With MACE-MPA-0 (machine-learned potential), we obtain for Mg2HfTiP2N2 (space group P-1) a ΔE_mix vs. P1̄ Mg₂HfTiN₄ and P1̄ Mg₂HfTiP₄ of 418.0 meV/atom.